the gas-phase oxidative addition RhCp(CO) + CH3OH → RhH(CH3O)Cp(CO)
functional: ωB97M-V//ωB97X-D3(BJ)
remark: this method missed its lab check on activation energies
activation enthalpy at 298 K relative to the separated reactants on the singlet surface: 11.0 kJ/mol

a-InGaZnO4 (cooling rate 270 K/ps), In atom (neighbours O at 2.07, 2.09, 2.15, 2.26 and 2.27 Å; nearest metal Zn at 3.09 Å; 5.61 Å from the defect) at an O vacancy (charge +1; the missing O was bonded to 2 In and 1 Ga; nearest metals In at 2.0 Å, In at 2.1 Å, Ga at 2.3 Å, Ga at 3.5 Å and In at 3.8 Å)
functional: DFT (r2SCAN)
remark: not checked against measurements; a learned potential made the glass; this method's Ga and In couplings were 30 to 70% too small in two measured radicals; the isotropic part lacks core polarization; this form is never the stable one in HSE06
¹¹⁵In isotropic hyperfine coupling constant: 58.5 MHz
principal value of A(¹¹⁵In) with the smallest magnitude: 56.4 MHz
principal ¹¹⁵In hyperfine coupling constant of intermediate magnitude: 57.0 MHz
¹¹⁵In HFCC (largest-magnitude principal component): 61.9 MHz